Calculated properties

At the r²SCAN level, IrBiBa2O6 (Fm-3m, cubic) shows a mass density of 8.35 g cm⁻³.